First-principles data

Cl at the As position (ClAs) in CuAu-I GaAlAs2 (ordered alloy) was studied in r²SCAN with HSE06 band edges (remark: a further charge may be stable), where its highest stable charge equals 2 e.
Within DD-RSH-CAM, a gadolinium-for-germanium substitution in ordered Ge0.25Si0.75 (P-4m2) (alloy with ordered site occupancies) (remark: this method missed its lab check) is found to have a highest stable charge of 1 e and a lowest stable charge of -1 e.
Within r²SCAN with HSE06 band edges, Ag at the Si position (AgSi) in 4H-carborundum (P63mc) (substitutional site 2b, coordination number 4 with C ligands, mean bond length at the site 1.89 Å) (remark: a further charge may be stable) is found to have a highest stable charge of 1 e and a lowest stable charge of -3 e.
Sb at the Ge position (SbGe) in alpha-germanium monotelluride (R3m) was studied in DD-RSH-CAM (remark: a further charge may be stable; this method missed its lab check), where its highest stable charge equals 1 e and its lowest stable charge equals 0.00 e.
Mg in an interstitial position (Mg_{i}) in cubic yttrium(III) oxide (Ia-3) was studied in HSE06 (remark: a further charge may be stable; a lower state may be missing; this method missed its lab check), where its highest stable charge equals 2 e and its lowest stable charge equals 0.00 e.
C on Mo's site in 2H-MoS2 (P63/mmc) was studied in HSE06, where its highest stable charge equals 0.00 e.
Mo in an interstitial position (Mo_{i}) in zinc-blende cadmium(II) sulfide was studied in DD-RSH-CAM (remark: a lower state may be missing; a further charge may be stable; this method missed its lab check), where its highest stable charge equals 4 e and its lowest stable charge equals 0.00 e.
Within HSE06, Cr in an interstitial position (Cr_{i}) in bixbyite scandium(III) oxide (remark: a lower state may be missing; a further charge may be stable; a charge may not be stable; the carriers may be the host's own; this method missed its lab check) is found to have a highest stable charge of 4 e.
Within DD-RSH-CAM, Ca at the Zr position (CaZr) in tetragonal zirconium oxide (remark: a further charge may be stable) is found to have a highest stable charge of 0.00 e and a lowest stable charge of -2 e.
Within HSE06, interstitial Mg in tetragonal BaTiO3 (P4mm) (remark: the perfect host is probably unstable at 0 K; a lower state may be missing; a further charge may be stable; this method missed its lab check) is found to have a highest stable charge of 2 e and a lowest stable charge of 0.00 e.
Ta at the Sb position (TaSb) in rhombohedral antimony tritelluride was studied in r²SCAN+rVV10 with HSE06 band edges (remark: a further charge may be stable; this method missed its lab check), where its highest stable charge equals 2 e and its lowest stable charge equals 0.00 e.
Sc at the Ti position (ScTi) in rutile titania (P42/mnm) was studied in DD-RSH-CAM (remark: this method missed its lab check), where its highest stable charge equals 1 e and its lowest stable charge equals -1 e.